Simulation summary

monoclinic HfO2 in P21/c, Nb on Hf's site next to Si on Hf's site, charge 0, spin 1/2, about C1 symmetry, nucleus: Hf with 7 O at 2.06 to 2.24 Å, 3.42 Å from the atom with the most spin by DD-PBE0 on HSE06 geometries => spin-up minus spin-down electron count in the atom's Voronoi cell 0.005 electrons
HfZrO4 in Pc, F on O's site next to N on O's site, polar orthorhombic phase, Hf and Zr in alternate (001) planes, charge +1, spin 1/2, on the O site with 1 Hf and 2 Zr at a mean 2.11 Å and the O site with 2 Hf and 1 Zr at a mean 2.11 Å, about C1 symmetry, nucleus: Zr with 6 O at 2.03 to 2.30 Å and 1 N at 2.22 Å, 2.22 Å from the atom with the most spin by r2SCAN on HSE06 geometries (remark: this charge is never the stable one) => spin-up minus spin-down electron count in the atom's Voronoi cell -0.008 electrons
wurtzite aluminum nitride in P6_3mc, Ca-Ti pair (Ca_Al–Ti_Al), charge +1, spin 1/2, about C1 symmetry, nucleus: Ti with 4 N at 1.85 to 1.93 Å, part of the defect, 4.76 Å from the atom with the most spin by PBEsol on HSE06 geometries => spin-up minus spin-down electron count in the atom's Voronoi cell 0.000 electrons
zircon-type hafnium silicate, Al-F pair (Al_Si–F_O), charge -1, spin 1/2, about Cs symmetry, nucleus: Si with 4 O at 1.60 to 1.63 Å, 3.6 Å from the atom with the most spin by HSE06 hybrid DFT (remark: this charge is never the stable one) => spin-up minus spin-down electron count in the atom's Voronoi cell 0.009 electrons, site-projected net spin of p character (PAW sphere) 0.003 electrons, d-projected spin magnetization within the atom's PAW sphere 0.003 electrons
4H-silicon carbide, defect pair of substitutional Cl on the C site and substitutional vanadium on the Si site, 4H polytype, charge +2, spin 1, on the quasi-cubic site of C and the quasi-cubic site of Si, about C3v symmetry, nucleus: Si with 4 C at 1.85 to 1.93 Å, 2.68 Å from the atom with the most spin, mean of 3 alike by DD-PBE0 on HSE06 geometries => spin-up minus spin-down electron count in the atom's Voronoi cell 0.019 electrons
bixbyite yttrium oxide, substitutional Bi on the Y site, charge -3, spin 1/2, on the Y site with 6 O at a mean 2.28 Å, about C1 symmetry, nucleus: Bi with 2 O at 2.36 to 2.41 Å, part of the defect and with the most spin by PBEsol on HSE06 geometries (remark: this charge is never the stable one) => spin-up minus spin-down electron count in the atom's Voronoi cell 0.438 electrons
A-type lanthanum oxide, substitutional Fe on the La site, charge +1, spin 3, about Cs symmetry, nucleus: La with 7 O at 2.33 to 2.71 Å, 3.38 Å from the atom with the most spin by r2SCAN on HSE06 geometries => spin-up minus spin-down electron count in the atom's Voronoi cell 0.001 electrons
diamond-cubic Ge in Fd-3m, Ru on Ge's site, at the measured lattice, charge -1, spin 1/2, about C3v symmetry, nucleus: Ge with 4 Ge at 2.44 to 2.45 Å, 6.1 Å from the atom with the most spin, mean of 3 alike by PBEsol on HSE06 geometries (remark: sensitive to the k-mesh) => spin-up minus spin-down electron count in the atom's Voronoi cell 0.013 electrons
α-quartz silica, P-Sn pair (P_Si–Sn_Si), charge 0, spin 1/2, about C1 symmetry, nucleus: Si with 4 O at 1.59 to 1.63 Å, 3.34 Å from the atom with the most spin by DD-PBE0 on HSE06 geometries => spin-up minus spin-down electron count in the atom's Voronoi cell 0.004 electrons
ZB gallium arsenide, Sn-H pair (Sn_Ga–H_i), charge +1, spin 1/2, about C3v symmetry, nucleus: Ga with 4 As at 2.45 to 2.47 Å, 6.91 Å from the atom with the most spin, mean of 3 alike by HSE06 hybrid DFT (remark: this charge is never the stable one) => spin-up minus spin-down electron count in the atom's Voronoi cell 0.002 electrons, integrated s spin density inside the atomic PAW sphere 0.001 electrons, d-projected spin magnetization within the atom's PAW sphere 0.001 electrons
diamond cubic silicon in Fd-3m, Au-Ga pair (Au_Si–Ga_Si), charge -1, spin 1/2, about Cs symmetry, nucleus: Si with 3 Si at 2.32 to 2.37 Å and 1 Au at 2.39 Å, with the most spin, mean of 2 alike by r2SCAN on HSE06 geometries => spin-up minus spin-down electron count in the atom's Voronoi cell 0.184 electrons
zinc-blende SiGe, substitutional Nb on the Si site, an ordered alloy, charge 0, spin 1/2, about D2d symmetry, nucleus: Si with 4 Ge at 2.39 to 2.40 Å, 3.97 Å from the atom with the most spin, mean of 8 alike by HSE06 hybrid DFT => spin-up minus spin-down electron count in the atom's Voronoi cell 0.009 electrons, integrated s spin density inside the atomic PAW sphere 0.003 electrons, site-projected net spin of p character (PAW sphere) 0.003 electrons